Calculated properties

Crystal, Space group, Case, Theory, Remark, Result
BaMgZnGa2, I-4m2, -, r2SCAN+D3(BJ), -, mean density of states in a window of roughly ±0.4 eV centred on EF 0.448 states/eV per atom
FeCo7Ni2, P3m1, -, HSE06, "doubtful: the run may have ended in a false, metastable or unconverged electronic or spin state", mean density of states in a window of roughly ±0.4 eV centred on EF 0.360 states/eV per atom; spin polarisation near the Fermi level -45.59 %; maximum atom-resolved spin moment 3.007 μB
Co2Pd3Ni3, Cm, -, PBEsol, -, mean density of states in a window of roughly ±0.4 eV centred on EF 1.253 states/eV per atom; spin polarisation near the Fermi level -63.41 %; maximum atom-resolved spin moment 1.876 μB
HfTi3P2, I4mm, "neutral Hf vacancy, 30-atom cell", PBEsol, -, mean density of states in a window of roughly ±0.4 eV centred on EF 0.700 states/eV per atom
ScTiPd6, P4/mmm, "neutral Pd-on-Ti antisite, simulation box of 32 atoms", HSE06, doubtful, mean density of states in a window of roughly ±0.4 eV centred on EF 0.484 states/eV per atom
Pd2AuSnSb, P3m1, "Al at the Sn position, on 1 of 6 sublattice sites", r2SCAN, -, mean density of states in a window of roughly ±0.4 eV centred on EF 0.353 states/eV per atom
Hf2Zr2Ti3N7, R3m, "Pb at the Ti position (site 3 of 3), 16.7% Pb doping", SG4, -, mean density of states in a window of roughly ±0.4 eV centred on EF 0.314 states/eV per atom
Hf2TiNbSi8, Pm, "Zr at the Hf position (site 1 of 2), on 1 of 4 sublattice sites", PBEsol, -, mean density of states in a window of roughly ±0.4 eV centred on EF 0.365 states/eV per atom
SrAg2Al3, P6/mmm, -, r2SCAN, -, mean density of states in a window of roughly ±0.4 eV centred on EF 0.260 states/eV per atom
Sc6IrSb2, P31m, -, r2SCAN+SOC, -, mean density of states in a window of roughly ±0.4 eV centred on EF 1.009 states/eV per atom
B2 ruthenium monoaluminide, Pm-3m, "Nb at the Al position, on 1 of 16 sublattice sites", optB88-vdW, -, mean density of states in a window of roughly ±0.4 eV centred on EF 0.728 states/eV per atom
tetra-auricupride (AuCu), -, "In at the Cu position, on 1 of 16 sublattice sites", BEEF-vdW, -, mean density of states in a window of roughly ±0.4 eV centred on EF 0.296 states/eV per atom
La4GeP2Se, P2/m, "neutral La vacancy (next to 2 Ge, 3 P and 1 Se), 32-atom cell", PBEsol, -, mean density of states in a window of roughly ±0.4 eV centred on EF 0.488 states/eV per atom
In6AsSb5, P-1, "Si at the Sb position (site 3 of 3), on 1 of 10 sublattice sites", HSE06, -, mean density of states in a window of roughly ±0.4 eV centred on EF 0.479 states/eV per atom
Zr6AlAs2, P-62m, -, r2SCAN, -, mean density of states in a window of roughly ±0.4 eV centred on EF 0.445 states/eV per atom; Hill-averaged shear modulus GH 67.56 GPa; VRH-averaged elastic modulus E 171.5 GPa; elastic tensor component C11 219.7 GPa; elastic tensor component C12 89.53 GPa; elastic tensor component C13 82.33 GPa
InGa3AsSb3, Pm, "P at the Sb position (site 2 of 3), on 1 of 12 sublattice sites", PBEsol, -, mean density of states in a window of roughly ±0.4 eV centred on EF 0.060 states/eV per atom
Ti3B4, C2/m, "Au substituting for Ti (7-fold site), 1 in 15", PBEsol, -, mean density of states in a window of roughly ±0.4 eV centred on EF 0.355 states/eV per atom
MgCoNi2C, P4/mmm, "neutral Ni vacancy, 30-atom cell", r2SCAN, -, mean density of states in a window of roughly ±0.4 eV centred on EF 0.551 states/eV per atom
Pt5AlSn, P4/mmm, "neutral Al-on-Sn antisite, 28-atom cell", TM, -, mean density of states in a window of roughly ±0.4 eV centred on EF 0.514 states/eV per atom
TaCuAl2, P4/mmm, "neutral Al vacancy, simulation box of 32 atoms", r2SCAN, -, mean density of states in a window of roughly ±0.4 eV centred on EF 0.314 states/eV per atom
CaYAgCu, F-43m, "neutral Ca vacancy, simulation box of 32 atoms", LDA, -, mean density of states in a window of roughly ±0.4 eV centred on EF 0.753 states/eV per atom
Zr2Al2Si2C5, R-3m, "Ge substituting for C (4-fold site), 1 in 15", PBEsol, -, mean density of states in a window of roughly ±0.4 eV centred on EF 0.211 states/eV per atom
Ta3Mn, Pm-3n, "Nb at the Ta position, on 1 of 24 sublattice sites", PBEsol, -, mean density of states in a window of roughly ±0.4 eV centred on EF 1.063 states/eV per atom
Hf3Zr3CN3, P1, "neutral Hf vacancy (site 3 of 3), simulation box of 30 atoms", HSE06, -, mean density of states in a window of roughly ±0.4 eV centred on EF 0.327 states/eV per atom
Fe2CoPt2Ni3, P4mm, -, PBEsol, -, mean density of states in a window of roughly ±0.4 eV centred on EF 0.915 states/eV per atom; spin polarisation near the Fermi level -52.19 %; maximum atom-resolved spin moment 2.978 μB
Sc6As2Te3Se, C2/m, "neutral Sc vacancy (next to 2 As, 1 Se and 3 Te), simulation box of 36 atoms", r2SCAN+SOC, -, mean density of states in a window of roughly ±0.4 eV centred on EF 0.450 states/eV per atom
WMo2VTe8, Pmm2, -, rVV10, -, mean density of states in a window of roughly ±0.4 eV centred on EF 0.406 states/eV per atom; spin polarisation near the Fermi level -11.79 %; maximum atom-resolved spin moment 0.762 μB
AuAl, Pnma, -, HISS, -, mean density of states in a window of roughly ±0.4 eV centred on EF 0.193 states/eV per atom
Pt3TeSSe4, P3m1, -, r2SCAN+D3(BJ), -, mean density of states in a window of roughly ±0.4 eV centred on EF 0.228 states/eV per atom
Sr2Mg2SiGe, P4mm, -, MS-B86bl, -, mean density of states in a window of roughly ±0.4 eV centred on EF 0.097 states/eV per atom
Sc4Zn3Si, R-3m, -, optB88-vdW, -, mean density of states in a window of roughly ±0.4 eV centred on EF 0.697 states/eV per atom
Fe2Co3Pd3, P-4m2, "neutral Fe-on-Pd antisite (next to 4 Co, 4 Fe and 4 Pd), simulation box of 32 atoms", r2SCAN, -, mean density of states in a window of roughly ±0.4 eV centred on EF 0.653 states/eV per atom; spin polarisation near the Fermi level -61.22 %; total magnetization of the cell 53.41 μB; maximum atom-resolved spin moment 3.293 μB